Calculated properties

DFT (PBE) run on A-site-ordered perovskite calcium copper ruthenate finished: net magnetic moment μ = 0.18 μB per atom
DFT (r2SCAN) run on Hf3GeO8 (Cmmm), at 9 GPa finished: mean atomic volume = 9.9 Å3/atom
DFT (r2SCAN) run on Li13Sn5 (P-3m1, no. 164), -1.6% strain applied along the [1-100] axis finished: average DOS within approximately ±0.4 eV of the Fermi level = 0.175 states/eV per atom, ΔE vs. the undeformed cell = 1.028 meV/atom, axial stress under uniaxial loading (tensile positive) = -1.091 GPa
DFT (PBE) run on SrCaRu2O6 (I-42m, no. 121), +1.2% biaxial strain parallel to (001) finished: theoretical band gap = 0.00 eV
DFT (PBE) run on PtNiGeSi (Pm, no. 6), +1% biaxial strain parallel to (010) finished: largest Ni–ligand distance in the first coordination shell = 2.917 Å, ε_⊥ (normal to the (010) plane) = -1.205 %
SevenNet-0 (machine-learned potential) run on Cr2MnSb3 (P-3m1, no. 164) finished: bulk modulus B_0 = 76 GPa
DFT (PBE) run on CsRbSc2Se4 (C2/m, no. 12), -1.5% strain applied along the [001] axis (remark: doubtful) finished: effective mass of electrons = 0.64 m₀
DFT (PBEsol) run on Sb2TiAlO6 (Pmm2, no. 25) finished: a = 3.677 Å, lattice constant b = 7.348 Å, lattice constant c = 4.483 Å, density = 5.680 g cm⁻³, average nearest-neighbor distance = 1.910 Å, minimum first-shell coordination distance d_min of Al = 1.765 Å